Computed values

ωB97M-V//ωB97X-D3(BJ) run on the gas-phase protolysis GeCl(OCH3)3 + CH3OH → Ge(OCH3)4 + HCl finished: ΔHr(T = 298 K) = 30.8 kJ/mol, ΔrG(100 °C, 1 bar) = 38.1 kJ/mol, ΔrG(200 °C, 1 bar) = 40.6 kJ/mol, ΔrG(300 °C, 1 bar) = 43.2 kJ/mol, ΔrG(400 °C, 1 bar) = 45.8 kJ/mol
r2SCAN meta-GGA run on 3C-SiC, silicon-site platinum, in its lowest form at each charge (remark: the spin is unsure; not checked against measurements) finished: ε(+/0) − Ev = 0.93 eV, pressure dependence of the (+1/0) level above EV, d(ET − EV)/dP = 4 meV/GPa, d[EC − ε(+1/0)]/dP = -6 meV/GPa
r2SCAN meta-GGA run on amorphous Ga-Zn oxide (Ga:Zn = 2:1), O atom (bonded to 3 Ga; 2.74 Å from the defect) at an O vacancy (charge +2; the missing O was bonded to 3 Ga; nearest metals Ga at 2.3 Å, Ga at 2.4 Å, Ga at 2.7 Å, Zn at 2.9 Å and Ga at 3.1 Å) (remark: not checked against measurements; a learned potential made the glass; includes a lasting rearrangement of the glass; without the cell's charged background, about 0.2 eV higher per unit of positive charge; with the core hole its sign may differ) finished: ΔEB(O 1s, initial state) with respect to the pristine-film O average = -0.03 eV, O 1s binding energy shift in the initial-state approximation, relative to the same atom without the defect = -0.01 eV
r²SCAN-D4//ωB97X-D3(BJ) run on the reactant complex of the gas-phase protolysis Ti(NH2)3Cl + NH3 → Ti(NH2)4 + HCl, singlet (remark: not checked against measurements) finished: enthalpy relative to the separated reactants at 298 K = -36.8 kJ/mol